First-principles data

At the HISS level, an O self-interstitial (O_i) in ferroelectric orthorhombic HfO2 (net spin moment: 1 μB for charge -1, 0 μB for charge -2) (remark: one charge is never the lowest (negative U); from an extrapolated curve; such barriers missed their lab check, and real ones can be far lower) shows an Eb,p (classical, CC diagram, q = -2 before capture) of 0.10 eV.